Computed values

We ran DFT-HSE06 on tetragonal ULi₄O₅ (space group I4/m, No. 87) (+0.75% biaxial strain in the (001) plane) and found that its theoretical E_g^dir is 4.206 eV, its energy difference ΔE with respect to the unstrained lattice is 0.476 meV atom⁻¹ and its average of the two in-plane principal stresses (tension taken as positive) is 1.058 GPa.

We ran DFT-HSE06 on tetragonal Ga₂In₃As₃Sb₂ (space group I4̄m2, No. 119) (-1.6% uniaxial strain along [100]) and found that its theoretical E_g^dir is 0.214 eV.

When monoclinic PbSr₂H₈ (space group C2/m, No. 12) (on the lattice of Sr2SnH8) is calculated with evGW0@r2SCAN, the theoretical E_g^dir is 3.362 eV.

We ran DSH on triclinic C₁₄H₁₄B₂N₂O₁₂Pt (space group P1̄, No. 2) (at 3 GPa) and found that its theoretical E_g^dir is 4.765 eV.